Task: estimate the transition-state theory on HSE06-D3(BJ)//r2SCAN+rVV10 result for the reaction PH2* + H* → PH* + H2(g) (elimination from an adsorbed fragment; the group's H leaves with the other site's H, and its P atom bonds to that site) at neighbouring atoms of two dimers in one row (Si-PH2 and Si-H) on otherwise hydrogen-terminated Si(001) 2x1 surface (2.36 nm² cell) (remark: not checked against measurements).
Answer: log10 of the rate constant of crossing the barrier in s⁻¹ (400 °C) -2.6, log10 of the rate constant of crossing the barrier in s⁻¹ (600 °C) 1.5, log10 of the rate constant of crossing the barrier in s⁻¹ (800 °C) 4.1 and log10 of the rate constant of crossing the barrier in s⁻¹ (1000 °C) 5.9

Task: estimate the transition-state theory on RPBE//r2SCAN+rVV10 result for the etch step (*CH2)2(*O)SiF + HF(g) + HF(g) → (*CH2)(*O)SiF2 + *CH3 + HF(g) (HF breaking the Si-C back bond, with a second HF as the proton's relay; CH2 in place of two of the site's O neighbours) on hydroxylated α-cristobalite SiO$_{2}$(101) with 4.9 single silanols per nm² (1.63 nm² cell) (remark: r2SCAN+rVV10 missed its lab check on barriers).
Answer: log10 of the rate constant of crossing the barrier in s⁻¹ (from the adsorbed state, 25 °C) -30.2, log10 of the rate constant of crossing the barrier in s⁻¹ (from the adsorbed state, 250 °C) -12.0 and log10 of the rate constant of crossing the barrier in s⁻¹ (from the adsorbed state, 600 °C) -2.3

Task: estimate the transition-state theory on ωB97M-V//r2SCAN+rVV10 result for the reaction Si2H6(g) → SiH3* + SiH3* (dissociative adsorption; SiH3 goes to the Si atom and SiH3 to the Ge atom) at the two atoms of one dimer (bare Si and bare Ge) on otherwise hydrogen-terminated Si(001) 2x1 surface (2.36 nm² cell) (remark: r2SCAN+rVV10 missed its lab check on barriers).
Answer: log10 of the rate constant of crossing the barrier in s⁻¹ (from the adsorbed state, 800 °C) 8.8 and log10 of the rate constant of crossing the barrier in s⁻¹ (from the adsorbed state, 1000 °C) 9.3